According to CCSD(T)//ωB97X-D3(BJ), the O-transfer channel of the gas-phase RuO$_{4}$ + CO reaction leading to RuO$_{3}$ + CO$_{2}$ (remark: the same calculation in ωB97M-V missed its lab check on transition metals' reaction enthalpies) has an enthalpy change of the reaction at 298 K of -147.4 kJ/mol.
At the CCSD(T)//ωB97X-D3(BJ) level, the formation of Mo(SiCl$_{3}$)Cl$_{3}$ from MoCl$_{4}$ and SiCl$_{2}$ via gas-phase insertion (remark: the same calculation in ωB97M-V missed its lab check on transition metals' reaction enthalpies) shows an enthalpy change of the reaction at 298 K of -165.4 kJ/mol.
According to ωB97M-V//PBE0-D3(BJ), the gas-phase reaction CH3NHCH2CH2N(CH3)CH3 → CH3N(CH3)CH2CH2NCH2 + H2 (remark: not checked against measurements) has a reaction enthalpy Δ$_{r}$H at T = 298 K of 102.6 kJ/mol.
According to r2SCAN+rVV10//PBE0-D3(BJ), the gas-phase reaction SiH4 → SiH3 + H (remark: not checked against measurements) has a reaction enthalpy Δ$_{r}$H at T = 298 K of 365.7 kJ/mol.
At the ωB97M-V//PBE0-D3(BJ) level, the gas-phase reaction Si2Cl6 + HF → SiFCl3 + SiHCl3 (remark: not checked against measurements) shows a reaction enthalpy ΔH$_{r}$ at T = 298 K of -144.7 kJ/mol, a reaction Gibbs free energy at 298 K and 1 bar of -153 kJ/mol, a reaction Gibbs free energy at 500 K and 1 bar of -161 kJ/mol and a reaction Gibbs free energy at 700 K and 1 bar of -169 kJ/mol.
At the CCSD(T)//PBE0-D3(BJ) level, the gas-phase reaction HfH4 + NH3 → HfH3(NH2) + H2 (remark: not checked against measurements) shows a reaction enthalpy ΔH$_{r}$ at T = 298 K of -140.5 kJ/mol.
According to r2SCAN-D4//ωB97X-D3(BJ), the gas-phase oxidative addition CuI + HCl → CuHClI (remark: the same calculation in ωB97M-V missed its lab check on transition metals' reaction enthalpies; a species has a lower, rearranged form; the path may end in a higher isomer of the product; a species is a high-lying triplet, not what would really form) has an enthalpy change of the reaction at 298 K of 88.8 kJ/mol.
At the CCSD(T)//PBE0-D3(BJ) level, the gas-phase reaction Ga(NEtMe)3 + HF → GaF(NEtMe)2 + HNEtMe (remark: not checked against measurements) shows a reaction enthalpy ΔH$_{r}$ at T = 298 K of -59.9 kJ/mol.
At the PW6B95-D3(BJ)//ωB97X-D3(BJ) level, the ligand redistribution MoO$_{2}$Cl$_{2}$(g) + AlH(CH$_{3}$)$_{2}$(g) → MoH(O)$_{2}$Cl(g) + Al(CH$_{3}$)$_{2}$Cl(g) (remark: not checked against measurements) shows an enthalpy change of the reaction at 298 K of -42.4 kJ/mol.
At the ωB97M-V//ωB97X-D3(BJ) level, the gas-phase reaction HCl + cyclo[OSiH2OSiH2OSiH2] → HOSiH2OSiH2OSiH2Cl (second reactant: a molecular model of a siloxane ring of three Si; surface modeled: silica) (remark: not checked against measurements) shows an enthalpy change of the reaction at 298 K of -7.0 kJ/mol, a Gibbs free energy of reaction at 100 °C and 1 bar of 31.4 kJ/mol, a Gibbs free energy of reaction at 200 °C and 1 bar of 42.3 kJ/mol, a Gibbs free energy of reaction at 300 °C and 1 bar of 53.3 kJ/mol and a Gibbs free energy of reaction at 400 °C and 1 bar of 64.2 kJ/mol.
According to PBE0-D3(BJ)//ωB97X-D3(BJ), the gas-phase abstraction Rh(EtCp)(chd) + H → Rh(cyclo[C(CHCH3)CHCHCHCH])(chd) + H2 (chd: 1,3-cyclohexadiene) (remark: the same calculation in ωB97M-V missed its lab check on transition metals' reaction enthalpies) has an enthalpy change of the reaction at 298 K of -60.6 kJ/mol.
According to PBE0-D3(BJ)//ωB97X-D3(BJ), the gas-phase reaction HfI4 + Si(OH)(OSiH3)3 → Hf(OSi(OSiH3)3)I3 + HI (second reactant: a molecular model of a lone silanol; surface modeled: silica) (remark: not checked against measurements) has an enthalpy change of the reaction at 298 K of -30.8 kJ/mol.
At the ωB97M(2)//PBE0-D3(BJ) level, the gas-phase reaction Ru3(CO)12 → Ru3(CO)11 + CO (remark: the same calculation in ωB97M-V missed its lab check; far from the other functionals) shows a reaction enthalpy Δ$_{r}$H at T = 298 K of 179.5 kJ/mol.
According to ωB97M-V//ωB97X-D3(BJ), the gas-phase oxidative addition IrCp(CO) + H2O → IrHCp(OH)(CO) (remark: this method missed its lab check on transition metals' reaction enthalpies; strong spin-orbit coupling is left out) has an enthalpy change of the reaction at 298 K of -125.8 kJ/mol, a Gibbs free energy of reaction at 100 °C and 1 bar of -65.8 kJ/mol, a Gibbs free energy of reaction at 200 °C and 1 bar of -49.6 kJ/mol, a Gibbs free energy of reaction at 300 °C and 1 bar of -33.6 kJ/mol and a Gibbs free energy of reaction at 400 °C and 1 bar of -17.8 kJ/mol.
At the CCSD(T)//PBE0-D3(BJ) level, the gas-phase reaction Ag(NEt2) → Ag(NHEt) + C2H4 (remark: not checked against measurements) shows a reaction enthalpy ΔH$_{r}$ at T = 298 K of 81.9 kJ/mol.
According to CCSD(T)//PBE0-D3(BJ), the gas-phase reaction Ba(NEt2)2 → Ba(NHEt)(NEt2) + C2H4 (remark: not checked against measurements) has a reaction enthalpy ΔH$_{r}$ at T = 298 K of 77.4 kJ/mol.
According to ωB97M-V//PBE0-D3(BJ), the gas-phase reaction SiH3Br → SiH2 + HBr has a reaction enthalpy ΔH$_{r}$ at T = 298 K of 306.2 kJ/mol, a reaction Gibbs free energy at 298 K and 1 bar of 263 kJ/mol, a reaction Gibbs free energy at 500 K and 1 bar of 234 kJ/mol and a reaction Gibbs free energy at 700 K and 1 bar of 205 kJ/mol.
At the RPBE//PBE0-D3(BJ) level, the gas-phase reaction CH3CH(CH3)CH3 → CH3C(CH2)CH3 + H2 (remark: not checked against measurements) shows a reaction enthalpy Δ$_{r}$H at T = 298 K of 97.9 kJ/mol.
According to PBE0-D3(BJ)//ωB97X-D3(BJ), the ligand redistribution SnCl$_{4}$(g) + BH$_{3}$(g) → SnHCl$_{3}$(g) + BH$_{2}$Cl(g) (remark: not checked against measurements) has an enthalpy change of the reaction at 298 K of -34.0 kJ/mol.
At the PBE0-D3(BJ) level, the gas-phase reaction IrHCl2 → IrCl + HCl (remark: not checked against measurements; spin-orbit coupling is treated only roughly) shows a reaction enthalpy ΔH$_{r}$ at T = 298 K of 247.4 kJ/mol and a reaction entropy at a temperature of 298 K and a pressure of 1 bar of 123 J/(mol K).
At the PBE0-D3(BJ) level, the gas-phase reaction SeHI → Se + HI (remark: not checked against measurements; spin-orbit coupling is treated only roughly) shows a reaction enthalpy ΔH$_{r}$ at T = 298 K of 198.3 kJ/mol and a reaction entropy at a temperature of 298 K and a pressure of 1 bar of 100 J/(mol K).
At the PBE0-D3(BJ) level, the gas-phase reaction Si(NHiPr)(NMe2)3 → SiH(NMe2)3 + HN=CMe2 (remark: not checked against measurements) shows a reaction enthalpy ΔH$_{r}$ at T = 298 K of 154.5 kJ/mol and a reaction entropy at a temperature of 298 K and a pressure of 1 bar of 191 J/(mol K).
At the CCSD(T)//ωB97X-D3(BJ) level, the gas-phase oxidative addition IrCp + Si2H6 → Ir(SiH3)2Cp (remark: the same calculation in ωB97M-V missed its lab check on transition metals' reaction enthalpies; strong spin-orbit coupling is left out) shows an enthalpy change of the reaction at 298 K of -359.5 kJ/mol.
At the PW6B95-D3(BJ)//ωB97X-D3(BJ) level, the gas-phase ligand exchange ZrCl4 + SiH3N(CH3)2 → Zr(N(CH3)2)Cl3 + SiH3Cl (remark: not checked against measurements) shows an enthalpy change of the reaction at 298 K of 17.0 kJ/mol.
At the PBE0-D3(BJ) level, the gas-phase reaction P(OtBu)3 + H2O → P(OH)(OtBu)2 + tBuOH (remark: not checked against measurements) shows a reaction enthalpy ΔH$_{r}$ at T = 298 K of -2.0 kJ/mol and a reaction entropy at a temperature of 298 K and a pressure of 1 bar of 41 J/(mol K).
According to RPBE//PBE0-D3(BJ), the gas-phase reaction Al(CH3)F2 → AlF + CH3F (remark: not checked against measurements) has a reaction enthalpy Δ$_{r}$H at T = 298 K of 306.0 kJ/mol.
At the r2SCAN-D4//ωB97X-D3(BJ) level, the gas-phase ligand exchange TiBr4 + SiCl4 → TiBr3Cl + SiBrCl3 (remark: not checked against measurements) shows an enthalpy change of the reaction at 298 K of 7.8 kJ/mol.
According to ωB97M-V//ωB97X-D3(BJ), the gas-phase abstraction ZnCl2 + H → ZnCl + HCl has an enthalpy change of the reaction at 298 K of -3.2 kJ/mol, a Gibbs free energy of reaction at 100 °C and 1 bar of -19.2 kJ/mol, a Gibbs free energy of reaction at 200 °C and 1 bar of -23.4 kJ/mol, a Gibbs free energy of reaction at 300 °C and 1 bar of -27.4 kJ/mol and a Gibbs free energy of reaction at 400 °C and 1 bar of -31.2 kJ/mol.
At the r2SCAN-D4//PBE0-D3(BJ) level, the gas-phase reaction CH3CH(CH3)NCHCHO → CH3CHNCHCHO + CH3 shows a reaction enthalpy Δ$_{r}$H at T = 298 K of 246.2 kJ/mol.
According to PW6B95-D3(BJ)//ωB97X-D3(BJ), the protolytic elimination of HBr from TiBr$_{4}$ + HCl to form TiBr$_{3}$Cl in the gas phase (remark: the same calculation in ωB97M-V missed its lab check on transition metals' reaction enthalpies) has an enthalpy change of the reaction at 298 K of 1.7 kJ/mol.
According to CCSD(T)//PBE0-D3(BJ), the gas-phase reaction WO2Cl → WO2 + Cl has a reaction enthalpy Δ$_{r}$H at T = 298 K of 447.8 kJ/mol.
At the r2SCAN-D4//PBE0-D3(BJ) level, the gas-phase reaction Al(CH3CH(CH3)O)(N(CH3)2)2 → Al(CH3CH(CH3)O)(N(CH3)2) + N(CH3)2 (remark: not checked against measurements) shows a reaction enthalpy Δ$_{r}$H at T = 298 K of 348.0 kJ/mol.